Calculated properties

1. single adsorbed Ru atom on Ru(0001) surface-alloyed with Pb to 25% of the top layer: transition-state theory on PBEsol (remark: not checked against measurements; the adatom is metastable, as it's lower once it enters or rearranges the surface; the added element's arrangement is assumed) jump rate per path along the easiest diffusion direction at 25 °C 1.6e-07 s⁻¹, jump rate per path along the easiest diffusion direction at 100 °C 0.0013 s⁻¹, jump rate per path along the easiest diffusion direction at 250 °C 36 s⁻¹, jump rate per path along the easiest diffusion direction at 400 °C 10000 s⁻¹
2. a single Cu adatom on Cu(100) with a quarter monolayer of Cl: transition-state theory on PBEsol (remark: not checked against measurements; the added element's arrangement is assumed; the prefactor is assumed, and may be tenfold off) jump rate per path along the easiest diffusion direction at 25 °C 9.1e+07 s⁻¹, jump rate per path along the easiest diffusion direction at 100 °C 1.1e+09 s⁻¹, jump rate per path along the easiest diffusion direction at 250 °C 1.9e+10 s⁻¹, jump rate per path along the easiest diffusion direction at 400 °C 1e+11 s⁻¹
3. single W adatom on a pseudomorphic Nb monolayer on W(110): transition-state theory on PBEsol with r2SCAN+rVV10's prefactor (remark: not checked against measurements; functionals disagree on its spin; the added element's arrangement is assumed) jump rate per path along the easiest diffusion direction at 25 °C 21000 s⁻¹, jump rate per path along the easiest diffusion direction at 100 °C 800000 s⁻¹, jump rate per path along the easiest diffusion direction at 250 °C 5e+07 s⁻¹, jump rate per path along the easiest diffusion direction at 400 °C 4.9e+08 s⁻¹
4. titanium adatom on tantalum (110): transition-state theory on r2SCAN+rVV10 (remark: this method missed its lab check on barriers; functionals disagree on its spin) jump rate per path along the easiest diffusion direction at 25 °C 1.4e+09 s⁻¹, jump rate per path along the easiest diffusion direction at 100 °C 5.9e+09 s⁻¹, jump rate per path along the easiest diffusion direction at 250 °C 3.1e+10 s⁻¹, jump rate per path along the easiest diffusion direction at 400 °C 7.9e+10 s⁻¹